ZnH2O2 in P-3m1 was studied in r2SCAN+D3(BJ) (remark: doubtful), where its average distance from the Zn site to its 6 nearest neighbors equals 2.107 Å.